Computed values

1. TaNb4S4 (110) surface (space group Pm, monoclinic): r²SCAN surface energy 1.25 J m⁻²
2. Nb2S (10-13) surface (space group P63/mmc, hexagonal): r2SCAN+D4 surface energy 1.71 J m⁻²
3. Zn2PdO3 (102) surface (space group P42/mmc, tetragonal): r²SCAN (remark: may be polar) surface energy 1.38 J m⁻²
4. SrNi2B2C (101) surface (space group I4/mmm, tetragonal), without spin polarization: r²SCAN surface energy 1.42 J m⁻²
5. A15 Mo3Ga (321) surface: r²SCAN surface energy 2.99 J m⁻²
6. Hg3Cd8MoAsTe8Se3 (space group P1), (111) surface: r2SCAN+rVV10 surface energy 0.32 J m⁻²
7. KPtGa6 (001) surface (space group P4/nmm, tetragonal), alternative slab cut: r²SCAN surface energy 0.79 J m⁻²
8. Mg2PdO4 (211) surface (space group Imma, orthorhombic): r2SCAN+rVV10 surface energy 1.79 J m⁻²
9. (XeF2)(TeF6) (space group R-3, rhombohedral), (41-50) face: r2SCAN+rVV10 surface energy 0.07 J m⁻²
10. Zr5Ir3Au7 (110) surface (space group Cmcm, orthorhombic): r²SCAN surface energy 1.66 J m⁻²
11. NaBeAlTe3 (110) surface (space group Cc, monoclinic): r2SCAN+rVV10 surface energy 0.38 J m⁻²
12. BiScTeO6 (2-1-14) surface (space group P-31c, trigonal): r²SCAN surface energy 0.96 J m⁻²